DFT results

Compound & Space group & Case & Theory & Result \\
\hline
Sb2OSSe & C2/m & - & mBEEF & calculated smallest direct gap 1.317 eV \\
HfPd2Cu & P4/mmm & neutral Pd vacancy, 32-atom cell, from the pure elements & MACE-MPA-0 (machine-learned potential) & formation energy 2.35 eV \\
Ag₂HgSiSe₃Te (010) surface & Cm, monoclinic & 4.2 Å thin film & HISS+SOC & ionization energy 6.01 eV \\
Hf₅MoCu₂ & Fmmm, orthorhombic & - & r²SCAN & density of states within about 0.4 eV of the Fermi level 0.933 states/eV per atom \\
W₅MoN₆ & P3m1, trigonal & - & r²SCAN & lattice constant a 2.906 Å; lattice constant c 19.17 Å \\
Y₂RhAl₄Ge₂ (101) surface & I4/mmm, tetragonal & 8.1 Å thin film & GGA-PBEsol & work function 4.00 eV \\
Ta10Ga6C & P-31m & neutral Ta vacancy (site 2 of 3), 34-atom cell & MGGAC & density of states within about 0.4 eV of the Fermi level 0.427 states/eV per atom \\
CdO (110) surface & I4/m, tetragonal & 12.8 Å thin film & r²SCAN & electron affinity 4.83 eV \\